Simulation summary

crystal  symmetry  system  functional  result
RhBiSb  P2_1/c, monoclinic  (1 1 -1) surface  r²SCAN  work function φ 4.19 eV
MoHgB  Imma, orthorhombic  -  PBE0  cell volume per atom 14.3 Å^3/atom